{"compound": "Ti3Ni", "space_group": "Cmcm", "method": "r2SCAN", "Ti–Ni nearest-neighbor distance [Å]": 2.50, "minimum Ti–Ti interatomic distance [Å]": 2.75}
{"compound": "intermetallic La3Zn4In2", "space_group": "C2/m, No. 12", "method": "r2SCAN", "minimum Zn–Zn interatomic distance [Å]": 2.62, "Zn–In nearest-neighbor distance [Å]": 2.77, "La–Zn nearest-neighbor distance [Å]": 3.17}
{"compound": "calcium rhodium platinum antimonide Ca2Rh3PtSb4", "space_group": "P-4m2, No. 115", "method": "r2SCAN", "Rh–Sb nearest-neighbor distance [Å]": 2.57, "Pt–Sb nearest-neighbor distance [Å]": 2.66, "Ca–Rh nearest-neighbor distance [Å]": 3.42}
{"compound": "Rh6LaSiAs3", "space_group": "P-6m2, No. 187", "method": "r2SCAN", "Rh–As nearest-neighbor distance [Å]": 2.46, "Rh–Si nearest-neighbor distance [Å]": 2.46, "La–As nearest-neighbor distance [Å]": 3.08}
{"compound": "rhodium zinc boride Rh5ZnB2", "space_group": "Immm, No. 71", "method": "r2SCAN", "Rh–B nearest-neighbor distance [Å]": 2.12, "Rh–Zn nearest-neighbor distance [Å]": 2.74}
{"compound": "C12H14BrCuN2", "space_group": "P-1, No. 2", "method": "r2SCAN+rVV10", "H–C nearest-neighbor distance [Å]": 1.08, "N–C nearest-neighbor distance [Å]": 1.34, "minimum C–C interatomic distance [Å]": 1.38, "N–Cu nearest-neighbor distance [Å]": 1.92, "Cu–Br nearest-neighbor distance [Å]": 2.52}
{"compound": "potassium sodium protactinium oxide KNaPa2O6", "space_group": "R3, No. 146", "method": "r2SCAN", "Pa–O nearest-neighbor distance [Å]": 2.17, "Na–O nearest-neighbor distance [Å]": 2.54, "K–O nearest-neighbor distance [Å]": 2.68}
{"compound": "LiCs2AsS4", "space_group": "Cmc21, No. 36", "method": "r2SCAN+rVV10", "As–S nearest-neighbor distance [Å]": 2.16, "Li–S nearest-neighbor distance [Å]": 2.38, "Cs–S nearest-neighbor distance [Å]": 3.47}
{"compound": "calcium indium nitride Ca7InN4", "space_group": "Pbam, No. 55", "method": "r2SCAN", "Ca–N nearest-neighbor distance [Å]": 2.33, "minimum In–In interatomic distance [Å]": 3.60}
{"compound": "barium zirconium titanium nitride Ba2ZrTiN4", "space_group": "P4mm, No. 99", "method": "r2SCAN", "Ti–N nearest-neighbor distance [Å]": 1.81, "Zr–N nearest-neighbor distance [Å]": 2.00, "Ba–N nearest-neighbor distance [Å]": 2.80}
{"compound": "intermetallic LaZn10Al2", "space_group": "Fmmm, No. 69", "method": "r2SCAN", "minimum Zn–Zn interatomic distance [Å]": 2.53, "Zn–Al nearest-neighbor distance [Å]": 2.62, "La–Zn nearest-neighbor distance [Å]": 3.18}
{"compound": "lead gallium oxide PbGa2O4", "space_group": "Ama2, No. 40", "method": "r2SCAN", "Ga–O nearest-neighbor distance [Å]": 1.83, "Pb–O nearest-neighbor distance [Å]": 2.27}
{"compound": "C13H7Cl2F4Hg2NO2", "space_group": "P21, No. 4", "method": "r2SCAN+rVV10", "H–C nearest-neighbor distance [Å]": 1.08, "N–O nearest-neighbor distance [Å]": 1.22, "C–F nearest-neighbor distance [Å]": 1.33, "minimum C–C interatomic distance [Å]": 1.38, "Hg–C nearest-neighbor distance [Å]": 2.06, "Hg–Cl nearest-neighbor distance [Å]": 2.33}
{"compound": "CuNa2P4O12", "space_group": "C2/c, No. 15", "method": "r2SCAN+U", "P–O nearest-neighbor distance [Å]": 1.48, "Cu–O nearest-neighbor distance [Å]": 1.94, "Na–O nearest-neighbor distance [Å]": 2.27}
{"compound": "intermetallic Mg2Pd3Hg", "space_group": "Cmmm, No. 65", "method": "r2SCAN", "Mg–Pd nearest-neighbor distance [Å]": 2.76, "Pd–Hg nearest-neighbor distance [Å]": 2.78}
{"compound": "IrS2Br", "space_group": "R-3m, No. 166", "method": "r2SCAN", "Ir–S nearest-neighbor distance [Å]": 2.38, "S–Br nearest-neighbor distance [Å]": 2.47}
{"compound": "nickel tantalum fluoride NiTa2F12", "space_group": "P-1, No. 2", "method": "r2SCAN+U+rVV10", "Ta–F nearest-neighbor distance [Å]": 1.84, "Ni–F nearest-neighbor distance [Å]": 1.99}
{"compound": "intermetallic BaMg2Ag3", "space_group": "Cmcm, No. 63", "method": "r2SCAN", "Mg–Ag nearest-neighbor distance [Å]": 2.78, "minimum Ag–Ag interatomic distance [Å]": 2.80, "Ba–Ag nearest-neighbor distance [Å]": 3.46}
{"compound": "barium aluminum osmium oxide Ba2AlOsO6", "space_group": "Fm-3m, No. 225", "method": "r2SCAN", "Al–O nearest-neighbor distance [Å]": 1.96, "Os–O nearest-neighbor distance [Å]": 1.99, "Ba–O nearest-neighbor distance [Å]": 2.80}
{"compound": "intermetallic Ti6Ni5Zn", "space_group": "C2/m, No. 12", "method": "r2SCAN", "Ti–Ni nearest-neighbor distance [Å]": 2.49, "Ti–Zn nearest-neighbor distance [Å]": 2.67}
{"compound": "C10H14N2O8P2Zn2", "space_group": "P21/c, No. 14", "method": "r2SCAN+rVV10", "H–O nearest-neighbor distance [Å]": 0.97, "H–C nearest-neighbor distance [Å]": 1.08, "N–C nearest-neighbor distance [Å]": 1.34, "minimum C–C interatomic distance [Å]": 1.38, "H–P nearest-neighbor distance [Å]": 1.40, "P–O nearest-neighbor distance [Å]": 1.52}
{"compound": "intermetallic Ca4MgCu", "space_group": "F-43m, No. 216", "method": "r2SCAN", "Ca–Cu nearest-neighbor distance [Å]": 2.99, "minimum Mg–Mg interatomic distance [Å]": 3.19, "Ca–Mg nearest-neighbor distance [Å]": 3.57}
{"compound": "thulium cobalt germanide TmCoGe2", "space_group": "Cmcm, No. 63", "method": "r2SCAN", "Co–Ge nearest-neighbor distance [Å]": 2.22, "Tm–Ge nearest-neighbor distance [Å]": 3.05}
{"compound": "holmium rhodium tin silicide Ho3Rh9Sn3Si2", "space_group": "P-62m, No. 189", "method": "r2SCAN", "Rh–Si nearest-neighbor distance [Å]": 2.39, "Rh–Sn nearest-neighbor distance [Å]": 2.70, "Ho–Rh nearest-neighbor distance [Å]": 2.86}